At the HSE06 level, Sb substituting for In in delafossite CuInO2 in R-3m (1 in 7) shows a theoretical largest spacing between adjacent energy levels near the Fermi level of 2.174 eV and a theoretical energy gap between occupied and unoccupied states of 2.174 eV.
At the OFR2 level, InGaB2N4 in I-42m shows a theoretical largest spacing between adjacent energy levels near the Fermi level of 1.941 eV and a theoretical energy gap between occupied and unoccupied states of 1.941 eV.